[transition-state theory on r2SCAN+rVV10] OH-terminated amorphous SiO₂ (4.1 OH nm⁻²), reaction O-H* + Ru(EtCp)2 → O-Ru(EtCp)* + EtCpH (Ru(EtCp)2 = bis(ethylcyclopentadienyl)ruthenium) at a full inhibitor layer of hexamethyldisilazane (bound by SiMe3(NHSiMe3) + H* → SiC3H9* + SiC3H11N; 2.8 per nm²), less one molecule per cell,, 1.45 nm² cell, gas at 10 Pa (remark: not checked against measurements; one patch of a glass that a learned potential made; the slab has a lower form; with estimated vibrations): log10 k_des (k_des in s⁻¹) for the gaseous product at 250 °C = 9.3
[transition-state theory on r2SCAN+rVV10] amorphous HfO2 with 6.7 F per nm², reaction C4H9S* → C4H8 + S* + H* at a full inhibitor layer of butanethiol (bound by BuSH + F* → C4H9S* + HF; 4.2 per nm²), 1.19 nm² cell (remark: this method missed its lab check on layers' densities and losses; one patch of a glass that a learned potential made; the slab has a lower form): log10 k_des (k_des in s⁻¹) for the gaseous product at 250 °C = 12.4
[transition-state theory on r2SCAN+rVV10] amorphous Ta2O5 with 4.7 OH per nm², carrying the product of O-H* + Mo(NtBu)2(NMe2)2 → O-Mo(NtBu)2(NMe2)* + HNMe2, reaction Mo(NtBu)2(NMe2)* + H2 → MoH(NtBu)2* + HNMe2, 1.27 nm² cell, gas at 10 Pa (remark: not checked against measurements; one patch of a glass that a learned potential made; the reference surface relaxed to a lower form; the slab has a lower form): log10 k_des (k_des in s⁻¹) for the gaseous product at 250 °C = 6.2, log10 of the reaction probability at 250 °C = -13.4